First-principles data

Crystal; Symmetry; Case; Method; Remark; Result
Mg2Ag3Cd3; P-6m2; -0.8% uniaxial strain along [1-100]; DFT (PBEsol); -; "average DOS within approximately ±0.2 eV of the Fermi level 0.298 states/eV per atom; E_strain 0.432 meV atom⁻¹; axial stress under uniaxial loading (tensile positive) -0.791 GPa"
ZrNiSi₃; Cmmm; -; optB86b-vdW; -; average DOS within approximately ±0.2 eV of the Fermi level 0.211 states/eV per atom
Hf₄NiGaN₂; P6̄m2; -; r2SCAN meta-GGA; -; average DOS within approximately ±0.2 eV of the Fermi level 0.597 states/eV per atom
Ta₃SiC; Cmcm; -; DFT (PBEsol); -; "average DOS within approximately ±0.2 eV of the Fermi level 0.415 states/eV per atom; G_Hill 133.0 GPa; isotropic Young's modulus in the Voigt–Reuss–Hill (VRH) scheme 340.0 GPa; Poisson's ratio from the Hill-averaged bulk and shear moduli 0.278; longitudinal acoustic velocity (polycrystalline average) 5.591 km s⁻¹; shear sound speed (polycrystalline) 3.100 km s⁻¹"
MoCo₃Pt₂Ni₂; P4̄m2; 4 GPa; r2SCAN meta-GGA; -; "average DOS within approximately ±0.2 eV of the Fermi level 0.835 states/eV per atom; spin polarization near E_F -35.85 %; largest local magnetic moment (spin contribution) 2.017 μB"
Ba2RhPdSn4; Amm2; +3% biaxial strain in the (100) plane; DFT (PBEsol); doubtful: the k-mesh, or the interpolation on it, may be too coarse; average DOS within approximately ±0.2 eV of the Fermi level 0.465 states/eV per atom
NbIrCuAl; P4₂/mmc; -; OFR2; -; average DOS within approximately ±0.2 eV of the Fermi level 0.540 states/eV per atom
ZrMoCN; P3m1; -; DFT (PBEsol); -; average DOS within approximately ±0.2 eV of the Fermi level 0.404 states/eV per atom
Pt₂Ge₃Se₅; R3̄m; -; AM05; doubtful; average DOS within approximately ±0.2 eV of the Fermi level 0.451 states/eV per atom
BaCu2Bi4; Cmmm; -1.6% biaxial strain in the (010) plane; rev-vdW-DF2; -; "average DOS within approximately ±0.2 eV of the Fermi level 0.504 states/eV per atom; E_strain 4.163 meV atom⁻¹; average in-plane normal stress (+ tensile, − compressive) -1.465 GPa"
NbNiSi; Imma; -; vdW-DF-cx; -; average DOS within approximately ±0.2 eV of the Fermi level 0.675 states/eV per atom
Nb₆C; P3̄1m; -; HSEsol; -; average DOS within approximately ±0.2 eV of the Fermi level 0.668 states/eV per atom
CdSnBi₂; Fm3̄m; 6 GPa; PBEsol+D3(BJ); -; "average DOS within approximately ±0.2 eV of the Fermi level 0.552 states/eV per atom; average Fermi velocity 9.111 10⁵ m/s"
Hf₃Ga₂; P4/mbm; biaxially strained by +3% in the (001) plane, cell otherwise fixed; HISS; -; "average DOS within approximately ±0.2 eV of the Fermi level 0.747 states/eV per atom; E_strain 30.12 meV atom⁻¹; average in-plane normal stress (+ tensile, − compressive) 7.627 GPa"
Fe₂NiPb; P4/mmm; -; r2SCAN+SOC; -; "average DOS within approximately ±0.2 eV of the Fermi level 0.684 states/eV per atom; largest local magnetic moment (spin contribution) 2.928 μB; largest magnitude of the atomic orbital moment μ_L 0.050 μB"
Sr₂Ni₆Sn; C2/m; -0.5% [100] uniaxial strain; HSE06 hybrid DFT; -; "average DOS within approximately ±0.2 eV of the Fermi level 0.293 states/eV per atom; E_strain 0.019 meV atom⁻¹; axial stress under uniaxial loading (tensile positive) -0.242 GPa"